First-principles data

* B2 MgAu (space group No. 221), (110) surface plane, thickness t = 6.9 Å: DFT-PBEsol surface formation energy 0.96 J m-2